DFT results

DFT-PBE gives a (11-20) slab of AuCrO₂ [R-3m] (9.1 Å thick) a max. atomic spin moment ms of 2.708 μB.
DFT-PBE gives a (001)-oriented film of Cu (thickness ~7 Å, Al replacing the outermost Cu atoms) a workfunction of 4.44 eV.
DFT-r2SCAN predicts that a (001) slab of Ta₂TiC₃ [Immm] (18.8 Å thick) has a density of states within about 0.2 eV of the Fermi energy of 0.305 states/eV per atom.
DFT-PBEsol predicts that tin substituting for indium (site 2 of 2) in ordered K₀.₂₅Na₀.₇₅In₀.₅Al₀.₅ [P-4m2] (sublattice concentration 1/8) has a density of states within about 0.4 eV of the Fermi energy of 0.242 states/eV per atom.
PBE+D3(BJ) predicts that niobium substituting for tungsten (site 3 of 3) in TaW₃S₄Se₄ [P3m1] (sublattice concentration 1/9) has a ΔE_sub of -0.83 eV.
DFT-PBEsol gives Fe₂CoNiB₂ [Fmm2] a cell volume per atom of 8.5 Å³ per atom.
DFT-PBEsol predicts that Ca₄Zr₄S₁₁O [P1] (remark: doubtful: it includes the strain energy of another functional's geometry) has a ΔE_mix vs. Pnma CaZrO₃ and Pnma CaZrS₃ of 37.47 meV/atom.
When the (110) surface of AlSb (F-43m) is measured, the electron affinity is 3.65 eV (single crystal, (110) face, photoelectric threshold minus gap). HSE06+D3(BJ) predicts that a (110) slab of AlSb [F-43m] (8.7 Å thick) has an electron affinity of 3.98 eV.
SevenNet-l3i5 (machine-learned potential) gives ordered Cd₀.₂Zn₀.₈Se [I-4m2] a ΔEf of -0.69 eV atom⁻¹.
LDA (VWN) gives MoSeTe [P6₃mc] a harmonic average of the effective mass of holes over crystal directions of 1.178 m_0.
Experiment gives Ta2O5 (phase not stated) a band gap of 4.2 eV (300 K). GW (G0W0@PBE) gives Ta₂O₅ [C2/m] a computed energy gap of 4.82 eV.
PET-MAD-S 1.6 (machine-learned potential) gives ordered Ga₀.₈₇₅Al₀.₁₂₅Sb₀.₁₂₅P₀.₂₅As₀.₆₂₅ [Pm] a VRH shear modulus G of 40.67 GPa, a Young's modulus E in the Hill approximation of 101.0 GPa, a highest phonon frequency at q = 0 for the cell used in the calculation of 400.6 cm-1 and a ΔE_mix vs. Pm Ga₇AlP₃As₅ and Pm Ga₇AlSb₃As₅ of 9.999 meV/atom.
optB88-vdW predicts that a (100) slab of ordered Zr₀.₅Ti₀.₅Si [Pmn2₁] (7.5 Å thick) has a workfunction of 3.96 eV.
DFT-PBEsol gives BeFeNiSi [F-43m] a ΔEf of -0.56 eV atom⁻¹.
r2SCAN+rVV10 gives a sheet of alpha-AgF2 [Pbca] (1 layer) a density of states within about 0.2 eV of the Fermi energy of 0.822 states/eV per atom.
PBE+D3(BJ) predicts that a nanosheet of 1T-HfS₂ [P-3m1] (2 monolayers) has a harmonic average of the effective mass of holes over crystal directions of 0.260 m_0.
DFT-PBE gives In substituting for Al in Al [Fm-3m] (3.7% In) a lattice parameter a of 4.073 Å, an average distance from the impurity site to the 12 nearest atoms of 2.935 Å and a change in cell volume per atom of 2.435 %.
DFT-PBEsol gives tellurium substituting for chlorine in a sheet of Fe₂AsCl (dopant: Te, 11.1%) a thickness between the outermost atoms of 3.489 Å, an average distance from the impurity site to the 4 nearest atoms of 2.511 Å and a change in the in-plane area per atom of 1.014 %.
DFT-PBEsol gives neutral antisite cobalt on the platinum sublattice in delafossite PtCoO₂ (calculated in a cell of 28 atoms) a density of states within about 0.4 eV of the Fermi energy of 0.305 states/eV per atom, a spin polarisation of the electronic states near the Fermi level of -21.86 %, a net spin magnetization integrated over the cell of 0.934 μB and a max. atomic spin moment ms of 0.867 μB.
SevenNet-l3i5 (machine-learned potential) gives TiV₃Pd₄Si₄ [Pm] a θD from the mean sound velocity of 378.7 K.
DFT-PBE predicts that a neutral Bi-on-Tl antisite in TlBi2 [P6/mmm] (36-atom cell, Bi-rich) has a formation enthalpy of 0.60 eV.
SevenNet-0 (machine-learned potential) predicts that NiCuAl2 [P4/mmm] (remark: doubtful: it relaxed to a cell whose proportions differ from the given one's by over 8%) has a ΔEf of -0.45 eV atom⁻¹.
SevenNet-l3i5 (machine-learned potential) predicts that ordered Mg₀.₈Zn₀.₂O [R-3m] has a VRH shear modulus G of 85.68 GPa, a Young's modulus E in the Hill approximation of 214.8 GPa, a stiffness matrix element C11 of 276.8 GPa, a stiffness matrix element C12 of 86.08 GPa, a stiffness matrix element C13 of 73.67 GPa and a stiffness matrix element C33 of 285.8 GPa.
DFT-PBEsol predicts that a sheet of CuSnO2 [P4mm] (1 layer) (remark: doubtful: it includes the strain energy of another functional's geometry) has a ΔEf of -0.76 eV atom⁻¹.
DFT-r2SCAN predicts that PdNiSi2 [P21/m] has a density of states within about 0.4 eV of the Fermi energy of 0.302 states/eV per atom.
DFT-PBEsol predicts that a (001) slab of GeSiN₂O [P2₁] (19.3 Å thick) has an electron affinity of 3.74 eV.
DFT-PBEsol gives CaV₂As₂ [P-3m1] a density of states within about 0.2 eV of the Fermi energy of 0.477 states/eV per atom.
LAK predicts that a nanosheet of HfSeTe (remark: doubtful) has a VBM depth below vacuum of 4.74 eV.
DFT-r2SCAN gives Co substituting for Ga in InGaNSb [R3m] (1 in 7) a ΔE_sub of 0.15 eV.
In experiments on Mg0.5Zn0.5O (alloy), the band gap is 4.5 eV (film, metastable solid solution). DFT-PBE predicts that a neutral Mg vacancy (site 3 of 4) in MgZnO2 [P3m1] (48-atom cell) (remark: doubtful: the moment doesn't fit the electron count, so bands are partly filled on this k-mesh) has a computed largest energy gap near the Fermi level of 1.747 eV and a computed HOMO-LUMO energy gap ΔEHL of 0.000 eV.
DFT-PBE predicts that a (100) slab of Zr₂Au [I4/mmm] (6.6 Å thick) has a mean NN distance of 2.912 Å, a film thickness t from the outermost nuclear positions of 4.732 Å and a shortest interatomic distance of 2.880 Å.
DFT (LDA) gives nitrogen substituting for oxygen (5-fold site) in Ti₄O₅ [I4/m] (sublattice concentration 1/20) (remark: doubtful: it includes the strain energy of another functional's geometry) a ΔE_sub of 1.39 eV.